Simulation summary

* acid hydrolysis of the Sn–O bond in the SnO2 cluster model Sn(OH)F2-OSn(OH)3 by aqueous H3O⁺, 3 additional explicit water molecules, 1 M etchant, hydrolysis: PBE0-D3(BJ)/SMD//B3LYP-D4 (remark: this method missed its lab check; the change with temperature is unreliable; the metal has fewer neighbors than in many solids, so may react far more easily than its film; the metal may hold too few waters; ωB97M-V's barriers on metals are below measured ones; forms with a further bridge, which can be much lower, were left out) per-bond log10 TST rate (rate in s⁻¹) for 1 M etchant at T = 80 °C 4.5, per-bond log10 TST rate (rate in s⁻¹) for 1 M etchant at T = 160 °C 5.9
* NbH4F···SiH3F product complex formed by gas-phase ligand exchange between NbH3F2 and SiH4, calculated as a singlet: ωB97X-D3(BJ) Si-F bond distance (bond that forms during the reaction) 1.61 Å, Mayer bond order (MBO) of the Si–F bond created during the reaction 1.10
* ordered inverse spinel Zn2SnO4 (P4122), iridium atom occupying a zinc lattice site (Ir_Zn), Wyckoff 4a site, 6-fold coordinated by O, mean neighbour distance 2.13 Å: DFT (r2SCAN) (remark: the spin is unsure) number of unpaired electrons (q = +3) 2, number of unpaired electrons (q = +2) 1, number of unpaired electrons (q = +1) 0.0, μ_Ir in the PAW sphere at defect charge state q = +3 1.05 μB, μ_Ir in the PAW sphere at defect charge state q = +2 0.67 μB
* W substituting for Al at the Σ3 (111)[1-10] symmetric tilt grain boundary in CsCl-type RuAl, 1.62 solute atoms per nm²: r2SCAN + Landauer transport (remark: this method missed its lab check on pure metals' clean boundaries; the solute hardly binds there; the solute's site lies off the boundary plane; may not be converged) increase in resistance-area product over the clean boundary -0.090 fΩ m², area-normalized resistance 1.42 fΩ m², mean electron reflectivity 66.3 %, Landauer conductance divided by cross-sectional area 0.4677 ×10¹⁵ S/m²
* gaseous Ru(CO)3, name: tricarbonylruthenium: binary-encounter-Bethe (BEB) theory on G0W0 levels//ωB97X-D3(BJ) (remark: not checked against measurements) total electron-impact ionization cross section at 50 eV 14.3 Å², total electron-impact ionization cross section at 70 eV 15.5 Å², total electron-impact ionization cross section at 100 eV 15.6 Å², total electron-impact ionization cross section at 200 eV 13.0 Å², total electron-impact ionization cross section at 500 eV 8.01 Å², total electron-impact ionization cross section at 1000 eV 4.95 Å²
* abstraction reaction TaBr5 + GeH3 → TaBr4 + GeH3Br in the gas phase: r2SCAN-D4 on a saddle from the learned potential OrbMol-v2 (remark: not checked against measurements; DFT didn't confirm this saddle; strong spin-orbit coupling is left out) electronic energy of the doublet transition state relative to the separated reactants -51.4 kJ mol⁻¹
* clean amorphous HfO2 after replacing O with 2 F at 2.5 nm⁻², recoil ejection of HfF from the surface, single trajectory, 17.18 eV kick to the whole HfF group along the outward normal (2 Hf-O and 2 Hf-F surface bonds, Hf 1.83 Å below the topmost atom), 1.19 nm² cell at 0 K, fragment taken as the kicked atoms with the ligands they carried, less any lost on the way: r2SCAN molecular dynamics (remark: a learned potential made the glass) total on-site magnetic moment of the departing fragment's atoms at 14.13 fs 0.00 μB, total on-site magnetic moment of the departing fragment's atoms at 28.4 fs 0.00 μB, total on-site magnetic moment of the departing fragment's atoms at 44.56 fs 0.00 μB, total on-site magnetic moment of the departing fragment's atoms at 66.74 fs 0.00 μB, total on-site magnetic moment of the departing fragment's atoms at 92.2 fs 0.00 μB, total on-site magnetic moment of the departing fragment's atoms at 120.94 fs 0.00 μB
* In-Ga-O in the amorphous phase (In:Ga at. ratio 2:1), O atom (bonded to 1 In and 2 Ga; to 2 In and 1 Ga without the defect; 2.70 Å from the defect) at interstitial H (charge -1; as a hydroxyl; nearest metals In at 2.6 Å, In at 2.6 Å, Ga at 2.8 Å, Ga at 2.9 Å and In at 2.9 Å): DFT (r2SCAN) (remark: such values missed their lab check; a learned potential made the glass; it may ionize in a larger cell; metals trap two of the electrons, and in HSE06 such forms are almost never as stable as charge +1; includes a lasting rearrangement of the glass) ¹⁷O quadrupole coupling constant (C_Q) 6.70 MHz, EFG asymmetry parameter η 0.30
* reaction Si(OH)3-OGa(OH)2(H2O) + HF2⁻ (aqueous Si–O cleavage, Ga silicate cluster model), plus 3 explicit H2O, etchant conc. 1 M, proceeding associatively: r2SCAN-D4/SMD//B3LYP-D4 (remark: this method missed its lab check; includes the metal's uptake of water; the metal may hold too few waters; forms with a further bridge, which can be much lower, were left out) complexation free energy at 25 °C (reactant complex minus separated reactants) -32.5 kJ mol⁻¹
* ordered Hf0.5Zr0.5O2 (Pc), defect pair of an yttrium atom occupying a hafnium lattice site and a fluorine atom occupying an oxygen lattice site (Y_Hf–F_O), polar orthorhombic phase, Hf and Zr in alternate (001) planes, charge -2, on the O site with 2 Zr at 2.04 to 2.16 Å and 1 Hf at 2.13 Å, atom: Y with 7 O at 2.15 to 2.56 Å and 1 F at 2.35 Å, part of the defect: PBEsol ΔSCF on r2SCAN geometries (remark: such values missed their lab check, which had only other elements; less sure, as charge may have moved towards the hole) Y 3d core-level binding energy shift relative to substitutional Y on the Hf site in charge state -1 0.01 eV
* amorphous Si3N4 with 4.3 NH2 and 4.3 NH per nm², etch step (*N)2(*NH)Si(NH2) + HF(g) + H2O(g) → (*N)2SiF(NH2)···*NH2 + H2O(g) (HF adding across the Si-N back bond (to *NH), with H2O as the proton's relay), at the Si that starts bonded to N at 1.71, N at 1.71, N at 1.81 and N at 1.85 Å, 1.16 nm² cell: r2SCAN+rVV10 (remark: one patch of a glass that a learned potential made; one site of one small amorphous model; the surface is metastable, as it has a lower form) vacuum-aligned HOMO level of the starting slab -4.52 eV, lowest unoccupied level of the slab relative to the vacuum level before reaction -0.78 eV
* amorphous Ga-Zn oxide (Ga:Zn = 5:1), Zn atom (bonded to 5 O at 1.91 to 2.23 Å), defect-free, quenched sample 7: HSE06 on r2SCAN geometries (remark: such values missed their lab check; a learned potential made the glass) ⁶⁷Zn NMR quadrupolar coupling parameter C_Q 35.9 MHz
* reaction Ir(EtCp)(chd)* → Ir(EtCp)* + chd* on Ir(111) precovered with 5.0 O per nm², 1.61 nm² cell, chd: 1,3-cyclohexadiene: harmonic transition-state theory on rev-vdW-DF2 (remark: this method missed its lab check on clean surfaces' barriers; an adsorbed state may be short-lived; the path may rise further; only an estimate, as no saddle converged; may be too fast, as any rise to the separated fragments isn't counted) decadic logarithm of the forward rate coefficient in s⁻¹ at 200 °C 11.5, decadic logarithm of the forward rate coefficient in s⁻¹ at 300 °C 11.5, decadic logarithm of the forward rate coefficient in s⁻¹ at 400 °C 11.5
* bare CoSi2(111), ending in a Si-Co-Si trilayer, ordered monolayer of the carboxylic acid C5H10O2 (R-COOH → RCOO* + ½ H2, R = butyl), 4.1 molecules/nm², 2 per cell: rev-vdW-DF2 (remark: this kind of calculation missed its lab check; such changes were mostly too negative) Φ_coated − Φ_uncoated -2.56 eV
* gaseous Rh(allyl)(CO)2, name: (allyl)dicarbonylrhodium: CCSD(T)//ωB97X-D3(BJ) (remark: not checked against measurements) VIE 8.16 eV, AIE 7.97 eV, electron affinity E(optimized neutral) − E(optimized anion) 0.39 eV, vertical detachment energy (VDE) of the anion 0.97 eV
* AlN in the flat-layer P6_3/mmc-type hexagonal structure (planarity imposed), with Zn on 8.33% and Hf on 8.33% of cation sites, epitaxial constraint: wurtzite-phase (0001), biaxial strain -1%, single quasirandom configuration, Al40Zn4Hf4N48: DFT (LDA) (remark: not checked against measurements) energy relative to the wz film 404.3 meV per formula unit